Simulation summary

Calculations on a Zr substitutional on Zn in Te1 Zn1 [#216] with r²SCAN+rVV10 (remark: the spin is unsure) yield a m_loc(Zr), q = -1, PAW-sphere projection of 1.33 Bohr magnetons. With r2SCAN, we obtain for a Zr substitutional on W in O3 W1 [#14] (remark: this charge state isn't settled) a m_loc(Zr), q = +1, PAW-sphere projection of -0.02 Bohr magnetons.